La5BiAs4 (R-3m, rhombohedral)
functional: HSE
calculated electronic band gap: 0.0 eV

AgHg2InSe4 (I-42m, tetragonal)
functional: HSE
calculated electronic band gap: 0.4 eV

LaMg9Ga3 (C2/m)
functional: r²SCAN
calculated electronic band gap: 0.0 eV

Ti2VMo (F-43m, cubic)
functional: r²SCAN
calculated electronic band gap: 0.0 eV

Cu2NiPSe4 (P1, triclinic)
functional: r²SCAN
calculated electronic band gap: 0.0 eV

SrSnOTe (Pnma, orthorhombic)
functional: r²SCAN+rVV10
calculated electronic band gap: 1.3 eV

C5H3CoN8NaO2 (C2/c, monoclinic)
functional: HSE
calculated electronic band gap: 3.2 eV

Y5SiS5 (C2/m)
functional: r²SCAN
calculated electronic band gap: 0.0 eV